Computed values

Calculations on Cu2ZnBr4 (P-42m) with DFT-r2SCAN yield a net moment of 0.0 μB/atom.

Calculations on Ba2PtTiO6 (Fm-3m) with DFT-r2SCAN yield an energy of formation of -2.6 eV/atom.

Calculations on YNb2Rh2 (I4/mmm) with DFT-PBEsol yield an energy of formation of -0.4 eV/atom.

With r2SCAN+rVV10, we obtain for TiNb2Cd (P4mm) (remark: the magnetic order is undecided) a largest atomic moment of 0.35 μB, a magnetisation of 0.00 T, a size of the spin polarisation at Fermi level of 0.0 % and a lead of parallel spins over the best other order of -1.5 meV per magnetic atom.

With r2SCAN+rVV10, we obtain for Ca3Sb2Te2S4 (R-3m) a volume of 26 Å³/atom.

With r2SCAN, for the best-conducting or the mean polarisation, we obtain for K2Pd3IrTe4 (P-4m2) (wavelength: 633, thickness: 10) an energy of the lowest plasmon for the best-conducting or the mean polarisation of 1.71 eV.

Calculations on BaTeS2 (P-421m) (gap: HSE06, wavelength: 589, thickness: 500) with r2SCAN with independent particles and HSE06's gap yield a spread of the onset of absorption between polarisations of 0.12 eV, an absorption coefficient at 589 nm of 0.04 per μm, a limiting solar efficiency of a film 500 nm thick of 12.8 % and an electronic permittivity by independent particles of 7.46.

With vdW-DF3-opt2, we obtain for RbRhAs (P4/nmm) a net moment of 0.0 μB/atom.